Formula, Space group, System, Method, Result
TaMoO4(001) slab, P21/c, d_slab = 7.4 Å, r²SCAN, WF 5.03 eV
NiAs-type NiS(10-10) slab, -, d_slab = 9.0 Å, GGA-PBE, electronic DOS in a window of about ±0.2 eV centered on the Fermi energy 0.753 states/eV per atom